{"compound": "c-Si", "system": "pair made of substitutional Ga and substitutional Sn, in its lowest form at each charge", "method": "r²SCAN", "remark": "the pair may not be bound", "defect relaxation volume in charge state -1 at EF = E_VBM [Å^3]": 14.1, "relaxation volume in charge state -1 with the Fermi level at the conduction band minimum [Å^3]": 16.9, "sensitivity of the defect formation energy to biaxial tensile strain in the (001) plane, charge state -1, electron chemical potential at the VBM [meV/%]": -108, "dE_f/dε for uniaxial stress ∥ [110] (ε > 0 in tension, q = -1, EF = E_VBM, min. over orientations) [meV/%]": -52, "maximum strain derivative of the defect formation energy over orientations, uniaxial tension along [110], charge state -1, Fermi level at the VBM [meV/%]": -49}
{"compound": "α-cristobalite SiO2(101) slab with single (Q3) silanols at a coverage of 4.9 nm⁻²", "system": "Br atom (in a molecule with no bond to the surface; bonded to 3 F) of intact adsorbed BrF3, coverage 0.61 per nm²", "method": "r2SCAN ΔSCF on r2SCAN+rVV10 geometries", "remark": "its lab check passed, but had no case like this; less sure, as electrons probably drifted into a level that the hole pulls down", "EB(Br 3d5/2) (adsorbate-free surface E_vac = 0, calibrated to one experimental line) [eV]": 80.60}
{"compound": "beta-N4Si3", "system": "vanadium incorporated on the Si sublattice, charge -1, 2 unpaired electrons", "method": "HSE06 (partly with r2SCAN force constants) + T-matrix", "remark": "not checked against measurements; the defect's scattering is probably a little low; a charged defect's resonance can depend on the cell's size; leaves out scattering by the defect's spin or reorientation; this method makes the pure crystal's conductivity far too high", "ν_res, lowest resonant scattering frequency of phonons, sharp or broad, from phase shifts [THz]": 4.9}
{"compound": "wet-etch step in which aqueous OH⁻ cleaves Si(OH)3-F at the Si-F bond", "system": "no further explicit waters, etchant at 1 mol/L, associative path", "method": "ωB97M-V/C-PCM//B3LYP-D4", "remark": "this method missed its lab check; the change with temperature is unreliable; with so few waters the barrier may be far off", "log10 of the pseudo-first-order Eyring rate constant per bond in s⁻¹ at 80 °C and 1 mol/L etchant": 4.9}
{"compound": "amorphous InGaZnO4 with 6.9 OH/nm²", "system": "band of the O-H stretch of OH bonded to two Ga (one mode per cell) at the reacting site after the step O-GaMe2* + H2O → O-GaMe(OH)* + CH4 (earlier: GaMe3 binds at O-H and loses Me as CH4), 1.2 nm² cell", "method": "rev-vdW-DF2", "remark": "one small patch, and a learned potential made the glass; the product may have lower forms", "bond length averaged over the stretching bonds [angstrom]": 0.972}
{"compound": "amorphous 10:1:1 indium-gallium-zinc oxide", "system": "metal with a share of the trapped electrons at an O vacancy (charge 0)", "method": "LAK on r2SCAN geometries", "remark": "such values missed their lab check, which had only other elements; a learned potential made the glass; some sites may ionize in a larger cell; some sites include a lasting rearrangement of the glass", "average magnitude of C_Q = e²qQ/h for ¹¹⁵In over the 11 sites with In–O coordination number 5 [MHz]": 172}
{"compound": "amorphous 3:2:1 indium-gallium-zinc oxide", "system": "O atom (bonded to 1 In and 2 Ga; to 2 In and 2 Ga without the defect; 2.45 Å from the defect) at an O vacancy holding two H (charge +2; as one H on metal and a hydroxyl; the missing O was bonded to 3 In and 1 Ga; nearest metals In at 2.1 Å, In at 2.2 Å, Ga at 2.4 Å, In at 2.4 Å and Ga at 3.7 Å)", "method": "r²SCAN", "remark": "not checked against measurements; a learned potential made the glass; without the cell's charged background, about 0.2 eV higher per unit of positive charge; with the core hole its sign may differ", "O 1s BE shift (initial state only) vs. mean O BE of the defect-free film [eV]": 0.74, "ΔEB(O 1s, initial state) with respect to the same site in the defect-free cell [eV]": 0.41}
{"compound": "Al(CH3)3_ad on the NiAl(110) facet terminated by both Al and Ni and already bearing PF3 at a surface density of 3.2 nm⁻²", "system": "0.94 nm² cell", "method": "RPBE//rev-vdW-DF2", "remark": "the same calculation in rev-vdW-DF2 missed its lab check on clean surfaces; it may split as it lands", "adsorption energy E_ads (negative = bound) [eV]": 1.26, "ΔE_ads relative to the clean surface (positive = weaker adsorption) [eV]": 1.21}
{"compound": "reaction BH3* → BH2* + H* on Ru(0001) precovered with 1.3 hfac per nm²", "system": "1.59 nm² cell, hfac: hexafluoroacetylacetonate", "method": "harmonic transition-state theory on RPBE//rev-vdW-DF2", "remark": "any barrier to entering the layer is left out", "log₁₀ of the reaction probability per gas-surface collision at 300 °C, without blocking by the layer": 0.0}
{"compound": "lanthanum interstitial in amorphous Ni60Nb40", "system": "relaxed from the largest voids, mean over sites", "method": "r²SCAN", "remark": "not checked against measurements; a learned potential made the glass", "heat of solution relative to bulk La [eV]": 1.96}
{"compound": "aqueous cleavage of the P-O bond of PO(OH)2-OPO(OH)2 (a cluster model of phosphosilicate glass) by F⁻", "system": "3 further explicit waters, etchant at 1 mol/L, associative path", "method": "r2SCAN-D4/SMD//B3LYP-D4", "remark": "this method missed its lab check; the change with temperature is unreliable", "log10 of the pseudo-first-order Eyring rate constant per bond in s⁻¹ at 80 °C and 1 mol/L etchant": -0.8}
{"compound": "diffusion of Cl along the Cu(111)–Ru(0001) coincidence boundary", "system": "matched at 13:12 surface cells, rotated by 16.1°, Ru strained by -2.7% and -2.7%", "method": "RPBE", "remark": "the same calculation in r2SCAN missed its lab check; an idealized interface", "migration barrier of the Cl_Cu–V_Cu complex in the [-101] direction [eV]": 1.35, "migration barrier of the Cl_Cu–V_Cu complex in the [1-21] direction [eV]": 1.35, "diffusion barrier of the Cl interstitial or interstitialcy along [-101] [eV]": 0.88, "diffusion barrier of the Cl interstitial or interstitialcy along [1-21] [eV]": 0.88}
{"compound": "alpha-Al2O3", "space_group": "R-3c", "system": "Zr on Al's site next to interstitial H, charge +1, spin 1/2, about C1 symmetry, nucleus: O with 1 H at 1.59 Å and 4 Al at 1.90 to 2.04 Å, 1.59 Å from the atom with the most spin", "method": "PBEsol on HSE06 geometries", "remark": "this charge is never the stable one", "isotropic part of the ¹⁷O hyperfine tensor [MHz]": -75.1, "axial component of the ¹⁷O hyperfine tensor, (A∥ − A_iso)/2 [MHz]": -24.8, "¹⁷O quadrupolar coupling constant CQ [MHz]": 1.57, "net unpaired spin inside the atomic Voronoi polyhedron [electrons]": 0.150}
{"compound": "rock-salt AlN co-doped with 8.33 at.% Zn and 8.33 at.% Sn (cation basis)", "system": "stress-free, one quasi-random Al40Zn4Sn4N48 cell", "method": "PBEsol", "remark": "the same calculation in r2SCAN+rVV10 missed its lab check", "energy difference from the wurtzite phase, E − E_wurtzite [meV per formula unit]": 304.2}
{"compound": "4H-CSi", "space_group": "P6_3mc", "system": "Rh incorporated on the Si sublattice, 4H polytype, charge -1, spin 1, on the hexagonal site of Si, about Cs symmetry, nucleus: Rh with 4 C at 2.01 to 2.08 Å, part of the defect and with the most spin", "method": "HSE06", "remark": "the ground state is unsure", "net unpaired spin inside the atomic Voronoi polyhedron [electrons]": 0.924, "atomic s spin population ρs (PAW sphere) [electrons]": 0.002, "net p-electron spin within the atom's projector augmented-wave sphere [electrons]": 0.083, "d-orbital spin population in the atom's PAW sphere [electrons]": 0.706}
{"compound": "reaction Ni(EtCp)2* → Ni(EtCp)* + (EtCp)* on Ni/Si-terminated NiSi(111) precovered with 3.9 I per nm²", "system": "1.54 nm² cell", "method": "harmonic transition-state theory on optB88-vdW//rev-vdW-DF2", "remark": "the same calculation in rev-vdW-DF2 missed its lab check on clean surfaces' barriers; the barrier may be too high, as the path starts above the reactants' lowest state; any barrier to entering the layer is left out; may be too fast, as any rise to the separated fragments isn't counted", "log₁₀ of the reaction probability per gas-surface collision at 300 °C, without blocking by the layer": -3.4}